Q: What does PET-OMat-S (machine-learned potential) give for Cd₄SSe₃ [R3m, no. 160] (+2% (0001) biaxial strain, out-of-plane dimension fixed) (remark: without LO-TO splitting)?
A: The highest Γ-point phonon frequency is 246 cm⁻¹.

Q: What does MS0 give for Sr2Bi2O2Te3 [C2/m]?
A: The volume is 28.5 Å³/atom.

Q: What does HSEsol give for iron monosulfide (FeS) [P6₃/mmc, no. 194] (remark: doubtful)?
A: The calculated band gap Eg is 0.65 eV.
In experiments on FeS (phase not stated), the band gap is 0.1 eV.

Q: What does DFT-HSE06 give for Pb₂SSe₃Sn₂ [R3m, no. 160]?
A: The calculated band gap Eg is 0.39 eV.

Task: estimate the MACE-MPA-0 (machine-learned potential) result for Pt₅ScSi [P4/mmm, no. 123].
Answer: bulk elastic modulus 198 GPa

Task: estimate the DFT-PBEsol result for BaSr₃Te₄ [Cmmm, no. 65].
Answer: volume 37.5 Å³/atom

Q: What does DFT (LDA) give for Si₂Sn [I-4m2, no. 119] ((001) in-plane biaxial strain of -1%)?
A: The calculated lowest direct band-gap energy E_dir is 0.278 eV.

Task: estimate the DFT-r2SCAN result for Ge₅SiW₃ [C2, no. 5].
Answer: mass per unit volume 11.77 g/cm³, average distance from each atom to its closest neighbor 2.616 angstrom, unit-cell edge length a 4.763 angstrom, cell parameter along the b axis 8.273 angstrom, c lattice constant 6.749 angstrom and lattice parameter β (conventional cell) 90.25 °